Calculated properties

compound & symmetry & case & theory & remark & electronic DOS in a window of about ±0.4 eV centered on the Fermi energy [states/eV per atom] \\
\hline
TiRh$_3$ & P6$_3$/mmc & - & r²SCAN+rVV10 & - & 0.800 \\
orthorhombic PtSi & Pnma & - & optB86b-vdW & - & 0.249 \\
Zr5C4N & Immm & neutral C vacancy (site 2 of 2), 30-atom cell & r2SCAN & - & 0.198 \\
Cs2RbNbOF5 & I4mm & In substituting for Nb, 1 in 4 & HSE06 & doubtful: a missing or small moment may come from starting with too little spin, or none & 0.210 \\
Ba2SnBiO6 & Fm-3m & - & HSE06 & - & 0.089 \\
AgCu5Zn4 & P4/mmm & Mg substituting for Ag, 1 in 4 & r²SCAN+D3(BJ)-ATM & - & 0.237 \\
Ca$_2$Pd$_9$Sb$_4$ & P-3m1 & $\mathrm{V_{Pd}}^{0}$ center (next to 3 Ca, 5 Pd and 3 Sb), calculated in a cell of 45 atoms & optB88-vdW & - & 0.493 \\
FeSi$_2$ & P4/mmm & $\mathrm{Pt_{Si}}$ center, 6.25% Pt doping & r²SCAN+SOC & - & 0.300 \\
gamma-TiAl & P4/mmm & $\mathrm{Ru_{Ti}}$ center, 12.5% Ru doping & r2SCAN & - & 0.777 \\
ScRhCu$_2$ & P4/mmm & $\mathrm{Ru_{Rh}}$ center, 1 in every 8 substituted & r2SCAN & - & 0.182 \\
YPtAg2 & I4/mmm & neutral Ag vacancy, 36-atom cell & PBEsol & - & 0.302 \\
Ir$_5$Rh & Amm2 & $\mathrm{Ag_{Rh}}$ center, 1 in every 6 substituted & LDA & - & 1.249 \\